Computed values

r2SCAN gives an O atom (bonded to 1 In, 2 Ga and 1 Zn at 1.89 to 2.45 Å) in amorphous InGaZnO4 cooled from the melt at 3 K/ps (defect-free, quenched sample 4) (remark: such values missed their lab check; a learned potential made the glass) a quadrupole coupling C_Q of ¹⁷O of 3.10 MHz and a field-gradient asymmetry η of 0.63.